Simulation summary

GeSSe (P-3m1), In substitutional on Ge (next to 6 S), substitution level 1/8
functional: r²SCAN+D3(BJ)
a-axis lattice constant: 3.528 Å
lattice constant c: 11.96 Å
average of the 6 shortest interatomic distances from the doping site: 2.568 Å
ΔV/V (per-atom volumes): 0.906 %